| crystal | case | functional | near-Fermi-level density of states (DOS, window half-width ≈ 0.4 eV) [states/eV per atom] |
|---|---|---|---|
| cubic Laves phase ZrCo2 | neutral Zr vacancy defect (Vac_Zr), simulation box of 24 atoms | WC | 1.389 |